Computed values

When InGa4As2P3 (space group P1) is calculated with HSE06+D3(BJ) (remark: doubtful: it includes the strain energy of another functional's geometry), the energy of mixing from InGa4As5 and InGa4P5 in the I-4 structure is 2.350 meV/atom.